First-principles data

Within r2SCAN+rVV10, a surface O atom (bonded to H and 3 Hf; 1.1 Å below the adsorbate-free surface's top heavy atom) beside reacted PCl3 (split into Cl2P (on Hf and O) and Cl (on Hf)) on HfO₂(1̄11) (monoclinic, hydroxylated, 2.3 terminal OH nm⁻² + 2.3 bridging OH nm⁻²) (at a coverage of 0.76/nm²) (remark: other products may be lower) is found to have an oxygen–hydrogen bond length of 0.97 Å, a shortest O-Hf bond distance of 2.34 Å and a length of the longest oxygen–hafnium bond of 2.37 Å.